Formula & Space group & Case & Theory & Result & expt. \\
\hline
tetragonal Cu$_2$GaAlTe$_4$ & I$\bar{4}$, No. 82 & gap: HSE06, wavelength: 1550, thickness: 500 & r2SCAN with independent particles and HSE06's gap & spread of the onset of absorption between polarisations 0.06 eV; absorption coefficient at 1550 nm 0.00 per μm; limiting solar efficiency of a film 500 nm thick 21.8 %; electronic permittivity by independent particles 8.80 & - \\
monoclinic GaAl$_2$Sb$_3$ & Cc, No. 9 & gap: HSE06, wavelength: 1550, thickness: 500 & r2SCAN with independent particles and HSE06's gap & spread of the onset of absorption between polarisations 0.01 eV; absorption coefficient at 1550 nm 0.00 per μm; limiting solar efficiency of a film 500 nm thick 21.4 %; electronic permittivity by independent particles 10.86 & - \\
gamma-indium(III) selenide & P6$_1$, No. 169 & - & r2SCAN with independent particles and HSE06's gap & spread of the onset of absorption between polarisations 0.11 eV; electronic permittivity by independent particles 6.82; limiting solar efficiency of a film 500 nm thick 19.8 %; absorption coefficient at 589 nm 1.03 per μm & In2Se3 (phase not stated): electronic permittivity = 9.53 \\
tetragonal Li$_2$BaTe$_2$ & I4/mmm, No. 139 & - & r2SCAN+rVV10 with independent particles and HSE06's gap & spread of the onset of absorption between polarisations 0.43 eV; electronic permittivity by independent particles 5.92; absorption coefficient at 589 nm 0.01 per μm & - \\